Computed values

1. ScFe4B (P6/mmm): r2SCAN ε_2^inter(0.5 eV) 56, ε_2^inter(0.75 eV) 44, ε_2^inter(1 eV) 42, ε_2^inter(1.25 eV) 37, ε_2^inter(1.5 eV) 29, ε_2^inter(2 eV) 24
2. high-temperature cubic Ni3Sn: r2SCAN ε_2^inter(0.5 eV) 24, ε_2^inter(0.75 eV) 22, ε_2^inter(1 eV) 19, ε_2^inter(1.25 eV) 15, ε_2^inter(1.5 eV) 14, ε_2^inter(2 eV) 12
3. BaSrCu2Ge2 (P-3m1): r2SCAN ε_2^inter(0.5 eV) 12, ε_2^inter(0.75 eV) 9.8, ε_2^inter(1 eV) 19, ε_2^inter(1.25 eV) 23, ε_2^inter(1.5 eV) 16, ε_2^inter(2 eV) 10
4. Pt9Cu2In (P4/mmm): r2SCAN ε_2^inter(3 eV) 11, ε_2^inter(5 eV) 4.6